{"formula": "tetragonal TiFe₄P₂", "sg": "P4₂/mnm, tetragonal", "xc": "r2SCAN", "mean Bader charge (Ti) [e]": 1.50, "mean Bader charge (Fe) [e]": 0.23, "mean Bader charge (P) [e]": -1.21}
{"formula": "Sc3ZrPd4", "sg": "R-3m", "xc": "r2SCAN", "shear modulus [GPa]": 37.8, "Young's modulus [GPa]": 103, "Poisson ratio": 0.36, "density [g/cm³]": 7.45, "hydrostatic bulk modulus [GPa]": 121, "universal anisotropy index": 0.04}
{"formula": "BaGa2Sb2", "sg": "Pnma", "xc": "r2SCAN+rVV10", "bulk modulus [GPa]": 43}
{"formula": "monoclinic Ti₅In₂", "sg": "C2/m, monoclinic", "xc": "r2SCAN", "nearest neighbours (Ti–Ti) [Å]": 2.82, "nearest neighbours (Ti–In) [Å]": 2.86}